Calculated properties

When the (0001) surface of Ru3Ga (space group No. 194) (d_slab = 8.7 Å) is calculated with BLYP (remark: doubtful: it includes the strain energy of another functional's geometry), the specific surface energy is 1.0 J/m^2.
When a 2D sheet of ordered BiSbSe0.5Te2.5 (space group No. 12) (2 monolayers) is calculated with r2SCAN+rVV10, the electron affinity (EA) is 4.5 eV.